First-principles data

Crystal & Symmetry & Functional & Result \\
\hline
hcp elemental chromium & - & PBEsol & density of states within about 0.2 eV of the Fermi level 1.562 states/eV per atom; mean Fermi velocity 3.198 10⁵ m/s; energy relative to the bcc structure 420.7 meV/atom \\
ordered In$_{0.5}$Ga$_{0.5}$P$_{0.5}$Sb$_{0.5}$ & R3m & PBEsol & density of states within about 0.2 eV of the Fermi level 0.157 states/eV per atom; mean Fermi velocity 3.681 10⁵ m/s \\